Simulation summary

trigonal Fe₂In (P3̄m1, no. 164), on the lattice of Fe2Al | r2SCAN | mean distance to the nearest neighbour: 2.463 Å | mean distance from the In site to its 14 nearest neighbours: 2.674 Å